Calculated properties

When two-layer LiNH$_{3}$I is calculated with r2SCAN+rVV10, the work of separation is 0.291 J/m², the shear stiffness is 12.0 GPa/nm and the gap between the layers' outermost nuclei is 0.789 Å. We ran r2SCAN+rVV10 on a cubic CuI(110)/CaB$_{2}$O$_{4}$(001) junction and found that its work of separation is 0.27 J/m², its shortest distance across is 2.03 Å and its interface dipole is 0.74 eV. When P63/mmc V2AlC(10-10) on Fm-3m SrS(100) is calculated with r2SCAN+rVV10 (remark: this method failed a lab check: work of separation), the work of separation is 0.60 J/m². We ran r2SCAN+rVV10 on an Au(100)/ThSe(100) junction and found that its work of separation is 2.39 J/m², its shortest distance across is 3.02 Å and its contact potential is 2.57 eV. We ran r2SCAN+rVV10 on R-3m Y2C(0001) on F-43m ZnTe(110) (remark: this method failed a lab check: work of separation) and found that its work of separation is 1.80 J/m². We ran r2SCAN+rVV10 on a MgF$_{2}$(100)/SnSe(010) [Cmcm] junction and found that its work of separation is 0.25 J/m², its shortest distance across is 3.07 Å and its interface dipole is 0.12 eV. When a Pd$_{2}$Ge(10$\bar{1}$0)/HfS$_{3}$(001) junction is calculated with r2SCAN+rVV10 (remark: this method failed a lab check: work of separation), the work of separation is 0.87 J/m². When P63mc CdSe(10-10) on P-3m1 HfS2(0001) is calculated with r2SCAN+rVV10, the work of separation is 0.21 J/m², the shortest distance across is 3.15 Å and the interface dipole is 0.07 eV. We ran r2SCAN+rVV10 on a Ta$_{4}$AlC$_{3}$(0001)/Fe$_{4}$N(111) junction and found that its work of separation is 5.19 J/m², its shortest distance across is 2.18 Å and its contact potential is -0.73 eV. When a ScSb(100)/AgGaSe$_{2}$(110) junction is calculated with r2SCAN+rVV10 (remark: this method failed a lab check: work of separation), the work of separation is 0.76 J/m². When I-42m Cu2CdGeTe4(001) on Fm-3m K2O(110) is calculated with r2SCAN+rVV10, the work of separation is 0.93 J/m², the shortest distance across is 1.81 Å and the interface dipole is 2.66 eV. When a CuInS$_{2}$(110)/ZnGeP$_{2}$(110) junction is calculated with r2SCAN+rVV10, the work of separation is 1.67 J/m², the shortest distance across is 2.23 Å and the interface dipole is -0.10 eV. We ran r2SCAN+rVV10 on an AlInP$_{2}$(112) [zincblende (110)]/Ag$_{5}$SbS$_{4}$(010) junction and found that its work of separation is 0.85 J/m², its shortest distance across is 2.30 Å and its interface dipole is -0.52 eV. We ran r2SCAN+rVV10 on a Pd$_{16}$S$_{7}$(110)/Nb$_{5}$Ge$_{3}$(110) junction and found that its work of separation is 3.97 J/m², its shortest distance across is 2.40 Å and its contact potential is 1.33 eV. When a Nb$_{3}$Se$_{4}$(10$\bar{1}$0)/V$_{2}$AlC(0001) junction is calculated with r2SCAN+rVV10, the work of separation is 2.47 J/m², the shortest distance across is 2.34 Å and the contact potential is 0.13 eV. We ran r2SCAN+rVV10 on a WS$_{2}$(0001)/TlBiS$_{2}$(0001) junction and found that its work of separation is 0.22 J/m², its shortest distance across is 3.29 Å and its interface dipole is 0.05 eV.